First-principles data

Q: What does DFT (r2SCAN) give for Hg on the Ag site (Hg$_{Ag}$) in cubic AgSnBi in No. 216 (1 out of 8)?
A: The density of states N(E) averaged over approximately E$_F$ ± 0.4 eV is 0.371 states/eV per atom.

Q: What does HSE12 give for hexagonal IrB in No. 187?
A: The density of states N(E) averaged over approximately E$_F$ ± 0.4 eV is 0.229 states/eV per atom.

Q: What does DFT (r2SCAN) give for Ta substituting for Mo in MoP in P3m1 (1 in 18)?
A: The density of states N(E) averaged over approximately E$_F$ ± 0.4 eV is 0.404 states/eV per atom.

Task: estimate the DFT (PBEsol) result for a neutral interstitial H atom (H$_{i}$) in monoclinic SnGe in No. 8 (calculated in a cell of 36 atoms).
Answer: density of states N(E) averaged over approximately E$_F$ ± 0.4 eV 0.161 states/eV per atom

Task: estimate the DFT (PBEsol) result for a neutral Ag-on-Cu antisite in Pd3AgCu2 in P4/mmm (24-atom cell).
Answer: density of states N(E) averaged over approximately E$_F$ ± 0.4 eV 1.024 states/eV per atom

Q: What does DFT (PBEsol) give for orthorhombic Au$_3$SnBi$_2$ in No. 69?
A: The density of states N(E) averaged over approximately E$_F$ ± 0.4 eV is 0.448 states/eV per atom.

Q: What does HSEsol give for a neutral Mo antisite on the W site (Mo$_{W}$) (next to 2 Mo and 6 W) in tetragonal W$_8$Mo in No. 139 (calculated in a cell of 27 atoms)?
A: The density of states N(E) averaged over approximately E$_F$ ± 0.4 eV is 0.388 states/eV per atom.

Task: estimate the AM05 result for a neutral Au antisite on the Sb site (Au$_{Sb}$) (site 3 of 3) in orthorhombic Au$_5$Sb$_3$ in No. 25 (calculated in a cell of 32 atoms) (remark: doubtful).
Answer: density of states N(E) averaged over approximately E$_F$ ± 0.4 eV 0.350 states/eV per atom